| Compound | Functional | Remark | Result |
|---|---|---|---|
| MgxZn1−xO (x = 0.3125)/ZnO heterojunction, strained to GaN (0001) | HSE06 with spin–orbit coupling | this method failed a lab check: barrier for holes | valence-band edge of Mg0.3125Zn0.6875O above that of ZnO -0.243 eV |
| β-Al0.25In0.5Ga1.25O3/β-Ga2O3 heterojunction, strained to β-In0.25Ga1.75O3 (−201) | a dielectric-dependent hybrid with spin–orbit coupling | this method failed a lab check: barrier for holes | valence-band edge of β-Al0.25In0.5Ga1.25O3 above that of β-Ga2O3 0.256 eV |